Computed values

ωB97M-V/SMD//B3LYP-D4 predicts that the transition state in the aqueous oxidation of the Si-B bond of SiH2(OH)-BH3⁻ (a cluster model of boron-doped silicon) by H2O2 with NH3 (3 further explicit waters, etchant at 1 mol/L, its parts already together, one-step oxidation; at this point: Si-O forms, B-O forms, Si-B breaks and O-O breaks) has a Si-B Wiberg bond order (bond to the leaving group) of 0.83, an intrinsic atomic orbital charge on the central Si of 1.02 e, an intrinsic atomic orbital charge on the leaving B of -0.74 e and a Si-O Wiberg bond order (forming bond) of 0.46.